First-principles data

Within r²SCAN+rVV10, AuAgFr2Cl6(100) (I4/mmm, No. 139) (14.5 Å film) is found to have an EA of 5.05 eV.
SnMgSb2(110) (I-42d, No. 122) (4.6 Å film) was studied in r2SCAN, where its EA equals 4.23 eV.
Within HSE06, GeHfO3(11-20) (R3m, No. 160) (5.8 Å film) is found to have an EA of 2.29 eV.
Zn2MgS2Se(010) (Imm2, No. 44) (11.8 Å film) was studied in r2SCAN, where its EA equals 3.48 eV.
The (010) surface of GaAlS2Se (Cm) (7.5 Å film) was studied in r2SCAN, where its EA equals 3.79 eV.
A nanosheet of WSSe (Pmma, No. 51) (2 layers) was studied in r²SCAN+D3(BJ), where its EA equals 3.87 eV.
The (10-10) surface of TlNO2 (P3121) (15.9 Å film) was studied in r²SCAN+rVV10 (remark: doubtful: the cells may differ in a second way, such as a distortion that only some of them made, so their differences needn't come from the stated change), where its EA equals 3.31 eV.
The (010) surface of HgZn2Se3 (Cc) (6.2 Å film) was studied in HSE06, where its EA equals 3.82 eV.